Computed values

According to DFT (PBE), F6 Li1 Na5 (space group C2/m, no. 12) (-1% uniaxial deformation along [100]) has a longest distance from F to its first shell of neighbours of 2.381 Å and a mean transverse strain of 0.255 %.